According to hybrid DFT (HSE06), Ca₃Sn₂S₇ (P6₃) has a calculated band gap of 2.51 eV.

At the DFT (r2SCAN) level, Mg₄PdIn₂ (Cmmm) shows a Pd 4d orbital occupancy per atom of 9.6, a centre of gravity of the occupied Pd 4d states with respect to the Fermi energy of -3.28 eV, an In 5s orbital occupancy per atom of 1.5, a centre of gravity of the occupied In 5s states with respect to the Fermi energy of -5.86 eV, an In 5p orbital occupancy per atom of 3.1 and a centre of gravity of the occupied In 5p states with respect to the Fermi energy of -2.74 eV.